Calculated properties

Compound; Space group; Theory; Result
HfSc3Rb3Se8; R-3m; hybrid DFT (HSE06); "computed smallest direct gap 1.96 eV; computed energy gap including spin-orbit interaction 1.79 eV; computed direct band gap with SOC 1.79 eV"
Nb2Mg2AgO8; P-1; DFT (r2SCAN); "me* (DOS) 14 m_e; effective density of states in the conduction band at 300 K 1.3e+21 per cm³; energy difference from the first conduction band to the next with the same spin 0.04 eV; hole effective mass 6.9 m_e; valence-band density-of-states effective mass 7.4 m_e; hole effective density of states (Nv) at 300 K 5e+20 per cm³"
strontium sulphate (SrSO4); Pnma; r2SCAN with spin–orbit coupling; "hole-band spin splitting 0.00 meV; valence-band spin-splitting coefficient α 0.00 eV Å; spin splitting of the conduction band 0.00 meV; conduction band spin splitting parameter αc 0.00 eV Å"
Cu2Nb3Se6; Cmc21; DFT (r2SCAN); DOS at EF 0.32 per eV per atom
InNaK2Br4; P2/m; r2SCAN+rVV10; "effective mass of holes at 3° to the ab-plane normal 1.1 m_e; hole effective mass along [010] 5.3 m_e; hole effective mass at 3° from the a axis 6.3 m_e"
SnBeF4; P21/m; r2SCAN+rVV10; average electron effective mass 1.00 m_e
PbPd2Lu2; P4/mbm; DFT (r2SCAN); computed energy gap including spin-orbit interaction 0.00 eV
MgCaB12; P4/mmm; hybrid DFT (HSE06); computed band gap 0.74 eV